DFT results

GePbCSn (Pmm2) / optB88-vdW / D(E) averaged from about 0.2 eV below to about 0.2 eV above EF: 0.364 states/eV per atom / Fermi velocity averaged over the Fermi surface: 6.092 10⁵ m/s
Al5P2As3 (I-4m2), -2% axial strain in the [100] direction / DFT-PBEsol (remark: without LO-TO splitting) / highest phonon wavenumber at q = 0 (without LO–TO splitting): 452 cm-1
YNbO4 (P21), -3% biaxial strain in the (001) plane, other dimensions held / rev-vdW-DF2 / reciprocal of the direction-averaged inverse hole effective mass: 1.832 m_0
Sr3Fe2O5Br2 (I4/mmm) / DFT (LDA) (remark: doubtful: it includes the strain energy of another functional's geometry) / ΔHf: -2.4 eV/atom